Computed values

the second transition state in the aqueous oxidation of the Si-C bond of Si(OH)F2-CH2SiH3 (a cluster model of SiC or SiCO) by H2SO5, 3 further explicit waters, etchant at 1 mol/L, its parts already together, multistep oxidation; at this point: C-O forms, Si-C breaks, O-O breaks and H transfer / ωB97M-V/SMD//B3LYP-D4 (remark: probably too high, as this functional overestimates saddles with a long O-O bond) / Si-C Wiberg bond order (bond to the leaving group): 0.56 / IAO-derived charge of the silicon center: 1.94 e / partial charge on the leaving carbon from intrinsic atomic orbital analysis: -1.02 e
third transition state in the aqueous cleavage of the Si-C bond of SiF3-CH3 (a cluster model of a low-k organosilicate) by F⁻, 6 further explicit waters, etchant at 1 mol/L, associative path; at this point: Si-C breaks and H transfer / ωB97M-V/SMD//B3LYP-D4 / Si-C Wiberg bond order (bond to the leaving group): 0.38 / IAO-derived charge of the silicon center: 1.97 e / partial charge on the leaving carbon from intrinsic atomic orbital analysis: -0.91 e
first transition state in the aqueous oxidation of the Si-C bond of Si(OH)F2-CH2SiH3 (a cluster model of SiC or SiCO) by peracetic acid, 3 further explicit waters, etchant at 1 mol/L, multistep oxidation; at this point: Si-O forms and H transfer / ωB97M-V/SMD//B3LYP-D4 / Si-C Wiberg bond order (bond to the leaving group): 0.77 / IAO-derived charge of the silicon center: 1.89 e / partial charge on the leaving carbon from intrinsic atomic orbital analysis: -1.13 e / bond order (Wiberg) of the nascent Si–O bond: 0.28